Simulation summary

When tetragonal RhSbS4 [I4_1md, tetragonal] is calculated with DFT-r2SCAN, the E_form is -0.1 eV per atom. We ran DFT-PBE on orthorhombic FeOBr [I2_12_12_1, orthorhombic] and found that its E_form is -0.9 eV per atom. When HgIBr [Pnma] is calculated with rev-vdW-DF2, the E_form is -0.3 eV per atom. When orthorhombic CaReMnB6 (calcium rhenium manganese boride) [Imm2, orthorhombic] (no spin) is calculated with DFT-PBE, the E_form is -0.4 eV per atom.